Simulation summary

PBEsol gives the band of the antisymmetric B-H stretch of BH2 bonded to two Ge (one mode per cell) at the reacting site after the step B2H6(g) → BH3* + BH3(g) (at two bonded surface atoms (bare Ge and bare Ge)) on Si(110) with adsorbed H covering the rest of the surface (1.3 nm² cell) (remark: the product may have lower forms) an average interatomic distance in the bonds that stretch of 1.205 Å. HSE06 on r2SCAN geometries predicts that an O atom (bonded to 3 In and 1 Zn; 3.44 Å from the defect) at an O vacancy (charge 0; the missing O was bonded to 4 In; nearest metals In at 1.4 Å, In at 2.0 Å, In at 2.4 Å, In at 2.8 Å and Zn at 3.7 Å) in amorphous InZnO_x (In/Zn = 2/1) (remark: such values missed their lab check; a learned potential made the glass) has a ¹⁷O quadrupole coupling constant (C_Q) of -1.87 MHz. ωB97X-D3(BJ) gives the reactant complex (RC) for the ligand-exchange reaction Mo(CH2CHCH2)4 + AlH3 → MoH(CH2CHCH2)3 + AlH2(CH2CHCH2) in the gas phase (singlet) an entropy relative to the separated reactants at 298 K and 1 bar of -130.6 J/(mol K) and a net Hirshfeld charge on the first reactant moiety of 0.23 e. r2SCAN+rVV10 gives the band of the bend of OH bonded to Si (mixed with the Si-O stretch of OH bonded to Si; 2 modes per cell) at the reacting site before the step O-SiMe3* + ZnEt2 → O-ZnEt* + SiMe3Et (earlier: SiMe3(NMe2) binds at O-H and loses NMe2 as HNMe2) on α-cristobalite SiO2(101) surface with 4.9 single silanol groups per nm² (1.6 nm² cell) (remark: not checked against measurements) an infrared intensity I⊥ (per cell, field perpendicular to the surface plane) of 240 km/mol. PBEsol on r2SCAN geometries predicts that borosilicate glass (4 B : 15 Si) with a single Ir interstitial (charge -1, Fermi level at mid-gap, mean over cells' lowest sites) (remark: not checked against measurements; the glass is a bond-switching model) has a solution energy relative to bulk Ir of 5.85 eV and a solution energy referenced to the isolated Ir atom of -2.53 eV. r2SCAN molecular dynamics predicts that one impact of a neutral 15 eV Ar atom on reconstructed bare β-Si3N4(0001) (incident along the normal, aimed at a point 0.1 Å from the middle of the widest gap between the top atoms, on a line that passes 0.24 Å from N 1.7 Å below the top and 1.54 Å from Si 1.9 Å below the top, slab at 0 K, at the moment of the greatest force on the projectile) (remark: one trajectory, not a mean) has a force felt by the impacting particle of 16.5 eV/Å, a separation between the projectile and its nearest N neighbour of 1.90 Å, a signed depth of the projectile from the uppermost host atom (positive downward) of 0.11 Å and an E_kin of the projectile of 6.51 eV. binary-encounter-Bethe (BEB) theory on G0W0 levels//ωB97X-D3(BJ) predicts that gaseous WO2H (name: hydridodioxotungsten) (remark: not checked against measurements) has a ⟨σ_ion v⟩ for Maxwellian electrons at kT_e = 2 eV of 1.6e-16 m³/s, a ⟨σ_ion v⟩ for Maxwellian electrons at kT_e = 3 eV of 1.4e-15 m³/s, a ⟨σ_ion v⟩ for Maxwellian electrons at kT_e = 5 eV of 1e-14 m³/s and a ⟨σ_ion v⟩ for Maxwellian electrons at kT_e = 10 eV of 5.5e-14 m³/s. finite-field PBEsol gives those unreacted O-H bonds that were held in place (2 per cell) around the step O-H* + MoO2Cl2 → O-MoO2Cl* + HCl on AlN(10-10) with all Al on-top sites singly occupied by OH and all N on-top sites by H (0.9 nm² cell) (remark: not checked against measurements; the product may have lower forms; each bond is taken as a local mode) a combined infrared band strength of their stretches following the step, for polarisation normal to the surface of 17 km/mol. r2SCAN predicts that In at the Σ13 (431)[-111] STGB in bcc Mo (substituting on the most compressed Mo site, one solute atom per 1.01 nm²) (remark: this method missed its lab check) has a segregation energy relative to a substitutional site in bulk Mo (negative = favorable segregation) of -0.13 eV. r2SCAN predicts that rhodium diffusion by exchange with a vacancy in Ti2AlC [#194] (on Al's site, paired with a vacancy of Al) (remark: not checked against measurements; activation energies built on it missed their lab check) has an Em in the (001) plane of 0.92 eV and a highest saddle-point energy for solute jumps, relative to the most stable solute–vacancy pair of 0.36 eV. PBE0-D3(BJ)//ωB97X-D3(BJ) predicts that the gas-phase silylation TaH3Cp2 + SiH4 → TaH2(SiH3)Cp2 + H2 (remark: not checked against measurements) has a heat of reaction ΔH at 298 K of -35.2 kJ/mol. PBE0-D3(BJ)//ωB97X-D3(BJ) predicts that the gas-phase dissociation Si(GeH3)(NMe2)3 → Si(NMe2)3 + GeH3 (remark: not checked against measurements) has a bond cleavage energy at 0 K of 3.13 eV. HSE06 on r2SCAN geometries gives a recoiling O atom in HfO2 (monoclinic baddeleyite structure, axes a < b < c, β = 99°, bonded to 3 Hf, 192-atom cell at 0 K, kicked about 3° off [001], 69° from pointing at a bonded neighbour, on a line that passes 1.0 Å from the O atom 2.6 Å ahead, one trajectory after a recoil of 24.8 eV) (remark: not checked against measurements; may be off, as a trajectory didn't conserve energy well) a highest potential energy of any trajectory frame, referenced to the ideal crystal of 19.74 eV. PBEsol on r2SCAN geometries predicts that Ca solute in platinum dialuminide [#225] (rich limits set by the pure elements or spontaneous vacancies, ignoring other compounds) (remark: the same calculation in r2SCAN missed its lab check) has a Q (V_Al mechanism, equilibrium, Pt-rich, from the most stable site) of 1.54 eV and an equilibrium activation energy Q for diffusion via Al vacancies in the Al-rich limit, measured from its lowest-energy site of 3.00 eV. HSE06 gives the oxygen vacancy with an added hydrogen atom near the interface of Al2O3 deposited on Al0.25Ga0.75N(0001) (0.8 Å into the amorphous Al2O3 from interface 1, the Ga face, (0001), of Al0.25Ga0.75N against Al2O3) (remark: one site in one model; a nearby site is lower; a lower state of another sort isn't counted; a lower structure may be missing; not checked against measurements) a final-minus-initial energy of the passivation reaction, exchanging atoms with molecular H2, at EF = Ev + Eg/2 of Al0.25Ga0.75N of -0.64 eV. PBE0-D3(BJ) on r2SCAN+rVV10 geometries predicts that the reaction Zn-O + H2O → Zn-OH + H-O of one molecule with one Zn-O bond in ZnSnO3 (amorphous) (at one 2.06 Å bond picked as typical, with the attacked Zn bonded to 5 O, and the leaving O to 2 Sn and 2 Zn at angles of 104°, 109° and 110° to the bond) (remark: barely checked against measurements; a learned potential made the glass; other bonds change too; probably about 0.2 eV too low, to judge by coupled cluster on molecules; the search is unsure in glasses with a metal; the highest of 2 saddles; the H passes by way of another atom; the energy may include a settling of the glass; a higher saddle may lie on the way) has a barrier height ΔE‡ relative to the infinitely separated molecule and glass of 1.37 eV.